Computed values

| formula | space group | case | functional | remark | result | observed |
|---|---|---|---|---|---|---|
| monoclinic ordered In$_{0.375}$Ga$_{0.125}$Al$_{0.5}$P$_{0.75}$As$_{0.25}$ | Pm | - | DFT (PBEsol) | - | mean nearest-neighbour (NN) distance of gallium for a coordination number of 4 2.390 Å; mean nearest-neighbour (NN) distance of indium for a coordination number of 4 2.530 Å | - |
| trigonal TiSi$_{3}$C$_{4}$ | P3m1 | - | PET-OMAD-S (machine-learned potential) | - | atomic volume 11.0 Å3/atom | - |
| Rb4PdPtCl8 | I4/mmm | - | DFT (PBEsol) | doubtful | harmonic mean of the directional hole effective masses 6.013 m₀ | - |
| C49 ZrSi$_{2}$(110) surface | - | 7.1 Å film | DFT-LDA | - | work function 3.40 eV | ZrSi2 (Cmcm): work function 4.1 eV |
| Ge3C | R3m | (11-20) surface, 5.4 Å film | DFT (PBE) | doubtful: it includes the strain energy of another functional's geometry | surface energy per unit area 0.60 J/m² | - |
| MgZn2S3 | R3m | - | DFT (PBEsol) | - | theoretical widest DOS gap near the Fermi level E$_{F}$ 2.332 eV; theoretical ε(lowest unoccupied) − ε(highest occupied) 2.332 eV | - |
| tetragonal Rh-Al compound RhAl$_{3}$(110) surface | P4/mmm | 6.0 Å film | DFT (PBEsol) | - | nearest-neighbor distance averaged over all atoms 2.592 Å; slab thickness d between the centres of the outermost atoms 4.164 Å; shortest interatomic contact 2.518 Å | - |
| K2PtS2 | Immm | (010) surface, 6.9 Å film | RPBE | - | ionization potential 3.81 eV | - |
| monoclinic SiGeN$_{2}$O | Cc | - | DFT (PBE) | - | atomic volume 13.2 Å3/atom | - |
| L12 Au$_{3}$Cu(111) surface | - | 6.9 Å film | SCAN | - | DOS within ~0.2 eV of E$_{F}$ 0.403 states/eV per atom | - |
| Pt2SSe2Te | Pm | P substituting for Se (site 1 of 2), 1 in 8 | PBE+D3(BJ) | - | cell length a 4.887 Å; cell parameter along the b axis 3.787 Å; cell parameter along the c axis 6.553 Å; average distance from the impurity site to the 3 nearest atoms 2.442 Å; atomic volume change ΔΩ/Ω$_{0}$ -1.181 % | - |
| CdHgSe2 | Pmn21 | Al substituting for Hg, 25% Al | DFT (PBE) | - | cell length a 4.415 Å; cell parameter along the b axis 8.741 Å; cell parameter along the c axis 6.184 Å; average distance from the impurity site to the 4 nearest atoms 2.469 Å; atomic volume change ΔΩ/Ω$_{0}$ -1.274 % | - |
| orthorhombic RhIrO$_{4}$ (rhodium iridium oxide) | Pmn2$_{1}$ | - | DFT (PBEsol) | - | cell length a 3.125 Å; cell parameter along the b axis 8.947 Å; cell parameter along the c axis 4.479 Å | - |
| monoclinic ordered BiSbSe$_{0.75}$S$_{0.75}$Te$_{1.5}$ | Pm | - | PBE+D3(BJ) | - | mean nearest-neighbour (NN) distance of sulfur for a coordination number of 3 2.890 Å; mean nearest-neighbour (NN) distance of selenium for a coordination number of 3 2.949 Å | - |
| alpha-quartz SiO2 | P3121 | (0001) surface, 11.0 Å film | PW91 | - | ionization potential 8.17 eV | SiO2 (amorphous): ionisation energy 9.4 eV |
| rhombohedral SnSi$_{6}$Ge$_{7}$ | R3 | neutral Sn antisite on the Si site (SnSi) (site 1 of 2), 28-atom cell, from the pure elements | PET-OMat-S (machine-learned potential) | - | E$_{form}$ 0.27 eV | - |